NaRhBi (space group P4/nmm); r²SCAN; Drude plasma energy ħΩ_p 3.54 eV; root mean square (RMS) electron velocity on the Fermi surface 3.94 ×10⁵ m/s; resistivity–mean free path product (ρλ) 16.4 ×10⁻¹⁶ Ω m²; ħω_p,min 3.14 eV; max. plasma freq. 3.72 eV; resistivity scaling figure of merit ρλ for the best axis 15.2 ×10⁻¹⁶ Ω m²
Y3Mg3CuAuAl (space group P-6); r²SCAN; Drude plasma energy ħΩ_p 3.34 eV; root mean square (RMS) electron velocity on the Fermi surface 4.24 ×10⁵ m/s; resistivity–mean free path product (ρλ) 20.3 ×10⁻¹⁶ Ω m²; ħω_p,min 1.89 eV; max. plasma freq. 5.14 eV; resistivity scaling figure of merit ρλ for the best axis 8.39 ×10⁻¹⁶ Ω m²